W-for-Si substitution at the (114)[1-10] symmetric tilt grain boundary in WSi2 with the C11b structure, on an Si site 0.2 Å from the boundary plane, one antisite atom per 0.82 nm²
functional: DFT-r2SCAN
remark: not checked against measurements
solute binding energy relative to a substitutional site in bulk WSi2, negative if bound: -3.24 eV

pseudomorphic Rh on bare ZrN(100), 3 monolayers
functional: r2SCAN+rVV10
work function: 4.08 eV
shortest bond from the contact layer to a substrate N atom: 2.06 Å
average Bader charge of the first-layer atoms: -0.24 e
abs(ms) per atom in the topmost layer, Hirshfeld partitioning: 0.00 μB
first moment of the top layer's d-projected DOS relative to EF: -1.80 eV

Ru(0001) with a terrace Cl density of 1.0 per nm², etch step *RuCl + *Cl → RuCl2(g) (the Ru is an adatom, and takes Cl from the terrace), 1.01 nm^2 surface supercell
functional: rev-vdW-DF2//r2SCAN+rVV10
remark: not checked against measurements
energy change of the surface reaction up to the adsorbed products, without desorption: 0.22 eV

gaseous ZrCl3Br, name: bromotrichlorozirconium
functional: binary-encounter-Bethe (BEB) theory on Hartree-Fock orbitals with an ωB97M-V threshold
remark: not checked against measurements; Hartree-Fock's electronic state may differ from DFT's
total ionisation cross section σ_ion for 100 eV electrons: 15.5 Å²
total ionisation cross section σ_ion for 200 eV electrons: 12.0 Å²
total ionisation cross section σ_ion for 500 eV electrons: 6.91 Å²
total ionisation cross section σ_ion for 1000 eV electrons: 4.15 Å²

MoO adsorbed on Si-terminated tetragonal MoSi2(112) precovered with 12.1 O per nm², 1.24 nm² cell
functional: r2SCAN+rVV10//rev-vdW-DF2
remark: the same calculation in rev-vdW-DF2 missed its lab check on clean surfaces; the surface itself rearranges; the layer rearranges into a higher form than its reference, and a lower one may exist; an adsorbed atom has sunk below the surface; the layer has a lower arrangement that the search missed; may include a further rebuilding of the surface
formation energy w.r.t. Mo(s) + H2O(g) + H2(g): 0.30 eV
coverage-induced change in adsorption energy from the clean surface (positive if weaker): 1.04 eV

the aqueous cleavage of the Si-B bond of Si(OH)3-BH3⁻ (a cluster model of boron-doped silicon) by OH⁻, 3 further explicit waters, etchant at 1 mol/L, dissociative path
functional: r2SCAN-D4/SMD//B3LYP-D4
remark: this method missed its lab check; the change with temperature is unreliable; continuum solvation is poor at so high a charge
log10 k (Eyring, per bond, k in s⁻¹, 80 °C, 1 M etchant): -4.6

methylated a-SiO2 (SiOCH model) with 2.8 Si-CH3 and 1.4 OH per nm², reaction O-H* + Ru(EtCp)2 → O-Ru(EtCp)* + EtCpH (Ru(EtCp)2 = bis(ethylcyclopentadienyl)ruthenium) at a full inhibitor layer of (dimethylamino)dimethyl(3,3,3-trifluoropropyl)silane (bound by SiMe2(C2H4CF3)(NMe2) + H* → SiC5H10F3* + C2H7N; 0.7 per nm²), 1.45 nm² surface unit cell, gas-phase pressure of 10 Pa
functional: transition-state theory on ωB97M-V//r2SCAN+rVV10
remark: not checked against measurements; an unconfirmed saddle; includes a rearrangement of the surface; one patch of a glass that a learned potential made; the slab may have a lower form; with estimated vibrations
Arrhenius activation energy at 250 °C, relative to the adsorbed state: 2.77 eV
lg(k/s⁻¹) for the reaction starting from the adsorbed state, 250 °C: -13.5
decadic logarithm of the reverse reaction rate constant, k in s⁻¹, at 250 °C: 5.9
log10 of the reactive sticking probability at 250 °C: -25.0

bare rutile SnO2(110), ordered monolayer of the thiol C12H26S (R-SH → RS* + H*, R = dodecyl, H* on a surface anion), 3.11 molecules per nm², 2 per cell
functional: rev-vdW-DF2
remark: this kind of calculation missed its lab check; sensitive to the slab's thickness
z_max(molecules) − z_max(uncoated surface), excluding H atoms: 9.7 Å

indium arsenide InAs, Ca-for-In substitution
functional: DD-RSH-CAM
remark: this method missed its lab check
highest thermodynamically stable charge state: 0.00 e
lower limit of the stable charge states: -1 e

Li-Ir-In compound LiIrIn2 (space group Fm-3m), geometry optimized at the r²SCAN level
functional: r2SCAN+SOC
resistivity–mean free path product, constant-λ approximation: 10.2 ×10⁻¹⁶ Ω m²

gas-phase reaction Sc2Br6 → 2 ScBr3
functional: rev-vdW-DF2//PBE0-D3(BJ)
remark: not checked against measurements
reaction enthalpy for dissociation at 298 K: 180.5 kJ mol⁻¹

interstitial C in the subsurface of Co/Si-terminated CoSi(100), energetically most favourable site 2.15–4.3 Å into the slab, at 1.3 C atoms per square nanometre
functional: RPBE on rescaled rev-vdW-DF2 geometries
remark: the same calculation in rev-vdW-DF2 missed its lab check on pure metals; the clean slab may be magnetic
E_abs(C) relative to gas-phase CH4 minus 2 H2 (negative = energetically favorable): 5.07 eV

gaseous Co(OSi(NH2)3)(CO)2
functional: PW6B95-D3(BJ)//ωB97X-D3(BJ)
remark: a ground state's spin is unsure
ΔEST (singlet minus triplet): 9.7 kJ mol⁻¹

BFCl → BCl + F (gas phase)
functional: ωB97M-V//ωB97X-D3(BJ)
remark: not checked against measurements
bond dissociation energy D_0: 5.30 eV

a-InGaZnO (In:Ga:Zn = 1:1:4), Zn atom (bonded to 4 O; 3.67 Å from the defect) at an O vacancy holding one H (charge -1; as H on metal; the missing O was bonded to 2 Ga and 1 Zn; nearest metals Ga at 1.8 Å, Zn at 1.9 Å, Ga at 2.7 Å, Ga at 3.1 Å and Ga at 3.4 Å)
functional: DFT-r2SCAN
remark: such values missed their lab check; a learned potential made the glass; it may ionize in a larger cell; metals trap two of the electrons, and in HSE06 such forms are almost never as stable as charge +1
zinc-67 quadrupolar coupling C_Q: -17.9 MHz
electric field gradient asymmetry parameter: 0.53

a parallel bilayer of MoSe2 in AbA BcB stacking, under a vertical pressure of 4 GPa, sites lettered from the bottom, anions in capitals
functional: DFT (LDA)
remark: not checked against measurements
valence-band maximum (VBM) vs. vacuum above the slab: -5.024 eV
E_CBM w.r.t. the vacuum above the top surface: -4.256 eV